We ran PET-OMAD-S (machine-learned potential) on Y3AsSe2 in C2/m, no. 12 and found that its highest zone-centre vibration of the computed cell is 215.4 cm⁻¹. When KLu2F7 in Cmmm, no. 65 is calculated with DFT-r2SCAN, the highest zone-centre vibration of the computed cell is 535.6 cm⁻¹. When HfTa2Nb2 in P-1, no. 2 is calculated with PET-OMAD-S (machine-learned potential), the highest zone-centre vibration of the computed cell is 176.2 cm⁻¹. We ran rVV10 on Ta2O5 in C2/m, no. 12 and found that its highest zone-centre vibration of the computed cell is 887.5 cm⁻¹. We ran DFT-PBEsol on RbGaGeBr5Cl in P1, no. 1 and found that its highest zone-centre vibration of the computed cell is 245.2 cm⁻¹. We ran rVV10 on YInI4 in C2/m, no. 12 and found that its highest zone-centre vibration of the computed cell is 169.1 cm⁻¹. We ran DFT-r2SCAN on Y6Al5InO18 in Cm, no. 8 and found that its highest zone-centre vibration of the computed cell is 825.8 cm⁻¹ and its energy of mixing from YInO3 and YAlO3 in the P63cm structure is -1.762 meV/atom. When YLu3Sb2Te2 in Cm is calculated with PET-OMAD-S (machine-learned potential) (remark: doubtful: this method may have relaxed the cell to another structure than the given one), the highest zone-centre vibration of the computed cell is 166.4 cm⁻¹. We ran PET-MAD-S 1.6 (machine-learned potential) on LuIr2B2N in I4/mmm and found that its highest zone-centre vibration of the computed cell is 1168 cm⁻¹. We ran HISS on V2O5 in P-1, no. 2 (under 3 GPa) and found that its highest zone-centre vibration of the computed cell is 1146 cm⁻¹. We ran PET-MAD-S 1.6+D3(BJ) (machine-learned potential) on BiSeCl in Cmc21, no. 36 and found that its highest zone-centre vibration of the computed cell is 216.8 cm⁻¹. We ran DFT-r2SCAN on CsRbLi2I4 in Imm2 and found that its highest zone-centre vibration of the computed cell is 321.2 cm⁻¹ and its energy of mixing from CsLiI2 and RbLiI2 in the Immm structure is 2.521 meV/atom. We ran DFT-r2SCAN on RbKIn2PbSn in Imm2, no. 44 and found that its highest zone-centre vibration of the computed cell is 138.2 cm⁻¹ and its energy of mixing from Rb2In2PbSn and K2In2PbSn in the P4mm structure is 1.666 meV/atom. When ordered Sn0.25Si0.75 in Pmn21, no. 31 is calculated with GFN1-xTB (tight binding), the highest zone-centre vibration of the computed cell is 477.9 cm⁻¹. We ran PET-MAD-S 1.6 (machine-learned potential) on In4AsN2P in Cm, no. 8 and found that its highest zone-centre vibration of the computed cell is 489.6 cm⁻¹ and its energy of mixing from In4N3P and In4As3P in the Cm structure is 88.43 meV/atom. We ran SevenNet-0 (machine-learned potential) on HfTiV4Mn6 in I4/mmm, no. 139 and found that its highest zone-centre vibration of the computed cell is 252.9 cm⁻¹ and its energy of mixing from TiV2Mn3 and HfV2Mn3 in the P4/mmm structure is 7.686 meV/atom. We ran PET-OMat-S+D3(BJ) (machine-learned potential) on Zn3ZrTi2N6 in P31m, no. 157 and found that its highest zone-centre vibration of the computed cell is 695.0 cm⁻¹ and its energy of mixing from ZnZrN2 and ZnTiN2 in the P3m1 structure is 8.007 meV/atom. When ZnIn3PTeSe3 in P1 is calculated with DFT-HSE06, the highest zone-centre vibration of the computed cell is 330.0 cm⁻¹ and the energy of mixing from ZnIn3PTe4 and ZnIn3PSe4 in the P1 structure is 5.116 meV/atom. We ran DFT-PBEsol on NaMnSb in P4/nmm, no. 129 (ε = -1.5% along [100], all other strain components zero) and found that its highest zone-centre vibration of the computed cell is 207.5 cm⁻¹, its largest spin moment on one atom is 3.863 μB, its energy relative to the unstrained cell is 1.092 meV/atom and its uniaxial stress, positive in tension is -0.947 GPa. Measurements on unstrained NaMnSb (PbFCl type, P4/nmm) find an ordered moment of 4.08 μB (for Mn, extrapolated to 0 K). We ran DFT-PBEsol on Zr2TeSe6 in C2/m, no. 12 and found that its highest zone-centre vibration of the computed cell is 244.0 cm⁻¹. When SrY2O4 in Fd-3m, no. 227 is calculated with DFT-HSE06, the highest zone-centre vibration of the computed cell is 567.3 cm⁻¹. We ran SevenNet-0 (machine-learned potential) on RbKAu2C4 in P-4m2, no. 115 and found that its highest zone-centre vibration of the computed cell is 2002 cm⁻¹. When Ba2SrCaO8 in Immm, no. 71 is calculated with WC, the highest zone-centre vibration of the computed cell is 913.1 cm⁻¹. When CsRbCa2AsSb in P4mm, no. 99 is calculated with DFT-PBEsol, the highest zone-centre vibration of the computed cell is 233.1 cm⁻¹ and the energy of mixing from Cs2Ca2AsSb and Rb2Ca2AsSb in the P4mm structure is 2.287 meV/atom. We ran DFT-PBEsol on MgMn2O3 in C2/m and found that its highest zone-centre vibration of the computed cell is 478.0 cm⁻¹ and its largest spin moment on one atom is 4.131 μB. When La6CuNi3 in Amm2, no. 38 is calculated with MACE-MPA-0 (machine-learned potential), the highest zone-centre vibration of the computed cell is 112.6 cm⁻¹. We ran r²SCAN+D3(BJ) on Ge2TeS2Se in Cm, no. 8 and found that its highest zone-centre vibration of the computed cell is 411.2 cm⁻¹ and its energy of mixing from Ge2S3Se and Ge2Te3Se in the Cm structure is 17.87 meV/atom. When MnSe in Cmc21 is calculated with DFT-r2SCAN, the highest zone-centre vibration of the computed cell is 220.8 cm⁻¹ and the largest spin moment on one atom is 4.388 μB. When Na2SnCl5F in Cm, no. 8 is calculated with DFT-PBEsol, the highest zone-centre vibration of the computed cell is 435.3 cm⁻¹. We ran PET-OMAD-S (machine-learned potential) on Hg4SSeTe2 in P-42m, no. 111 and found that its highest zone-centre vibration of the computed cell is 223.7 cm⁻¹. We ran DFT-HSE06 on InGaSSe2 in Cc and found that its highest zone-centre vibration of the computed cell is 385.2 cm⁻¹ and its energy of mixing from Ga2SSe2 and In2SSe2 in the Imm2 structure is -1.640 meV/atom. When CsRbLi4P2 in Pmm2, no. 25 is calculated with DFT-r2SCAN, the highest zone-centre vibration of the computed cell is 470.1 cm⁻¹.